With r2SCAN meta-GGA, we obtain for triclinic HgGaAlTeSe₃ (P1) a hole effective mass mh* harmonically averaged over directions of 0.353 mₑ, a highest zone-center phonon frequency of the computed cell of 358.6 cm-1 and an alloy formation enthalpy from the I4̄ parent compounds HgGaAlTe₄ and HgGaAlSe₄ of 8.059 meV per atom. With HLE16, we obtain for trigonal ordered BeCd₀.₂₅Zn₀.₇₅S₂ (P3m1) a hole effective mass mh* harmonically averaged over directions of 0.988 mₑ. With HSE06 hybrid DFT, we obtain for rhombohedral CdHg₂Be₂O₅ (R3m) (remark: doubtful) a hole effective mass mh* harmonically averaged over directions of 0.623 mₑ. With GLLB-SC, we obtain for tetragonal BaYTe₂F (P4/mmm) a hole effective mass mh* harmonically averaged over directions of 0.455 mₑ. Calculations on Sr4SnTe5 (I4/mmm) with DFT (PBEsol) yield a hole effective mass mh* harmonically averaged over directions of 0.140 mₑ. With DFT (PBEsol), we obtain for rhombohedral CsIrS₂ (R3m) a hole effective mass mh* harmonically averaged over directions of 0.878 mₑ, a polycrystalline shear modulus in the Voigt-Reuss-Hill approximation of 41.83 GPa, a modulus of elasticity (Hill average) of 106.4 GPa, an elastic modulus C11 of 164.1 GPa and an elastic modulus C12 of 58.29 GPa. Calculations on tetragonal AuBS₂ (I4̄2d) with vdW-DF2 yield a hole effective mass mh* harmonically averaged over directions of 0.849 mₑ. With r2SCAN meta-GGA, we obtain for monoclinic Zn₃AsCl₃ (Pm) a hole effective mass mh* harmonically averaged over directions of 0.340 mₑ. With r2SCAN meta-GGA, we obtain for orthorhombic InGa₂Sb₂As (Imm2) (remark: doubtful: the gap is so narrow that the bands may be inverted) a hole effective mass mh* harmonically averaged over directions of 0.050 mₑ. Calculations on rhombohedral BaB₂PbO₆ (R3̄) with r2SCAN meta-GGA yield a hole effective mass mh* harmonically averaged over directions of 2.774 mₑ. Calculations on rhombohedral Ga₂ZnGeO₆ (R3) with DFT (PBEsol) yield a hole effective mass mh* harmonically averaged over directions of 1.992 mₑ, a polycrystalline shear modulus in the Voigt-Reuss-Hill approximation of 80.98 GPa, a modulus of elasticity (Hill average) of 214.7 GPa, an elastic modulus C11 of 361.3 GPa and an elastic modulus C12 of 174.1 GPa. Calculations on hexagonal SrHSI (P6₃mc) with HLE16 (remark: doubtful) yield a hole effective mass mh* harmonically averaged over directions of 1.669 mₑ.